{"compound": "monoclinic Ag2NiSn", "space_group": "Pm", "system": "under biaxial strain of +2.25% in the (001) plane", "method": "PW91", "mean density of states in a window of roughly ±0.2 eV centred on EF [states/eV per atom]": 0.478, "E(ε) − E(0) [meV per atom]": 5.861, "⟨σ∥⟩ (tension positive) [GPa]": 2.238}
{"compound": "rhombohedral Al2Ga3N3P2", "space_group": "R3m", "method": "rev-vdW-DF2", "remark": "doubtful", "mean density of states in a window of roughly ±0.2 eV centred on EF [states/eV per atom]": 0.078}
{"compound": "cubic Cu2CoSn", "space_group": "Fm-3m", "system": "external pressure of 8 GPa", "method": "LDA (VWN)", "mean density of states in a window of roughly ±0.2 eV centred on EF [states/eV per atom]": 0.768, "mean Fermi velocity ⟨vF⟩ [10⁵ m/s]": 4.196, "spin polarisation in the vicinity of the Fermi level [%]": -25.48, "largest on-site spin moment [Bohr magnetons]": 0.444}
{"compound": "orthorhombic MoGeSi", "space_group": "Cmcm", "system": "under biaxial strain of +1% in the (010) plane", "method": "DFT-LDA", "remark": "doubtful", "mean density of states in a window of roughly ±0.2 eV centred on EF [states/eV per atom]": 0.147}
{"compound": "rhombohedral CdMnO2", "space_group": "R-3m", "system": "under biaxial strain of +1.2% in the (0001) plane", "method": "DFT (PBEsol)", "remark": "doubtful", "mean density of states in a window of roughly ±0.2 eV centred on EF [states/eV per atom]": 0.154, "spin polarisation in the vicinity of the Fermi level [%]": 84.94}
{"compound": "trigonal TaCoCr", "space_group": "P3m1", "method": "DFT (PBE)", "mean density of states in a window of roughly ±0.2 eV centred on EF [states/eV per atom]": 0.880, "mean Fermi velocity ⟨vF⟩ [10⁵ m/s]": 2.727, "spin polarisation in the vicinity of the Fermi level [%]": -10.46, "largest on-site spin moment [Bohr magnetons]": 1.738}
{"compound": "orthorhombic ZrTaSi2", "space_group": "Pmmm", "method": "DFT (r2SCAN)", "mean density of states in a window of roughly ±0.2 eV centred on EF [states/eV per atom]": 0.486, "mean Fermi velocity ⟨vF⟩ [10⁵ m/s]": 6.110}
{"compound": "In2GaS3", "space_group": "Immm", "method": "DFT (PBEsol)", "mean density of states in a window of roughly ±0.2 eV centred on EF [states/eV per atom]": 0.320}
{"compound": "monoclinic Fe3Ni5", "space_group": "Pm", "method": "DFT (PBEsol)", "mean density of states in a window of roughly ±0.2 eV centred on EF [states/eV per atom]": 1.002, "spin polarisation in the vicinity of the Fermi level [%]": -56.99, "largest on-site spin moment [Bohr magnetons]": 2.600}
{"compound": "cubic Ni3Pt", "space_group": "Fm-3m", "method": "DFT (PBEsol)", "mean density of states in a window of roughly ±0.2 eV centred on EF [states/eV per atom]": 1.809, "mean Fermi velocity ⟨vF⟩ [10⁵ m/s]": 2.160, "spin polarisation in the vicinity of the Fermi level [%]": -44.34, "largest on-site spin moment [Bohr magnetons]": 0.583}
{"compound": "CuAl3", "space_group": "Cmmm", "method": "DFT (PBEsol)", "mean density of states in a window of roughly ±0.2 eV centred on EF [states/eV per atom]": 0.344}
{"compound": "Sr2Pt2Cd", "space_group": "Immm", "system": "+6.75% shear strain between [100] and [010]", "method": "DFT (PBEsol)", "mean density of states in a window of roughly ±0.2 eV centred on EF [states/eV per atom]": 0.444, "E(ε) − E(0) [meV per atom]": 12.88, "σ_shear [GPa]": 2.583}
{"compound": "tetragonal Y4Pd4InBi", "space_group": "P4/m", "method": "DFT (PBE)", "mean density of states in a window of roughly ±0.2 eV centred on EF [states/eV per atom]": 0.643}
{"compound": "trigonal Co2Pd", "space_group": "P-3m1", "system": "(0001)-plane biaxial strain: -3%, cell clamped out of plane", "method": "DFT (PBE)", "mean density of states in a window of roughly ±0.2 eV centred on EF [states/eV per atom]": 0.755, "mean Fermi velocity ⟨vF⟩ [10⁵ m/s]": 4.195, "spin polarisation in the vicinity of the Fermi level [%]": -53.76, "largest on-site spin moment [Bohr magnetons]": 1.750}
{"compound": "tetragonal La2CoVO6", "space_group": "P4/mmm", "method": "DFT (PBEsol)", "mean density of states in a window of roughly ±0.2 eV centred on EF [states/eV per atom]": 0.374, "spin polarisation in the vicinity of the Fermi level [%]": 59.89, "largest on-site spin moment [Bohr magnetons]": 0.866}
{"compound": "trigonal Cu2MgHfSe4", "space_group": "P-3m1", "method": "DFT (PBE)", "mean density of states in a window of roughly ±0.2 eV centred on EF [states/eV per atom]": 0.501}